Calculated properties

Formula & Space group & Functional & Fermi-level density of states [per eV per atom] \\
\hline
Ca2Ni & Cmcm & r2SCAN & 0.60 \\
Ti6Sn2ON & C2/m & r2SCAN & 0.66 \\
Ho3Ru4Si12 & Cmce & r2SCAN & 0.20 \\
FeCo2Rh9 & P4/mmm & r2SCAN & 0.85 \\
Mg3Zr3N & Fd-3m & r2SCAN & 0.68 \\
BaAu4Si2 & Cmmm & r2SCAN & 0.38 \\
CeHO & P4/nmm & r2SCAN & 0.13 \\
CoRh2InB & P4/mmm & r2SCAN & 0.38 \\
Y5Ag2 & C2/c & r2SCAN & 0.80 \\
La3NiAl5 & P-62m & r2SCAN & 0.54 \\
BaCaPd8B2 & P6/mmm & r2SCAN & 0.31 \\
Pt2Cu3Au2 & C2/m & r2SCAN & 0.36 \\
Mg2Rh5Si3 & Cmc21 & r2SCAN & 0.41 \\
Au2GeBi & R3m & r2SCAN & 0.46 \\
Ti5RhIr6 & Immm & r2SCAN & 0.46 \\
Hf2Co3Cu4 & Fmmm & r2SCAN & 0.53 \\
CaSc2Pd9 & R-3m & r2SCAN & 0.76 \\
Ba3(CN2)2 & Immm & r2SCAN & 0.12 \\
FrTi3F9 & C2/m & r2SCAN+U & 0.23 \\
ScAu5Zn6 & Immm & r2SCAN & 0.28 \\
Y5Rh4Cu & P4/mmm & r2SCAN & 0.49 \\
Ca3ScHf2P6 & C2/m & r2SCAN & 0.21 \\
Pt4Ag7 & Cm & r2SCAN & 0.38 \\
LaNi6Al6 & Immm & r2SCAN & 0.56 \\
Ag5AuZn6 & Cmmm & r2SCAN & 0.23 \\
Gd3Rh2Ag & P4/mmm & r2SCAN & 0.60 \\
Ca2PdZn3Ge4 & P-4m2 & r2SCAN & 0.34 \\
NiIrCuSn & F-43m & r2SCAN & 0.56 \\
Ni2Pt3Ag & P4/mmm & r2SCAN & 0.82 \\
La3ScIn2 & Ibam & r2SCAN & 0.59 \\
YIr2Al3 & P6/mmm & r2SCAN & 0.39 \\
TiNb2Pt & Ama2 & r2SCAN & 0.59 \\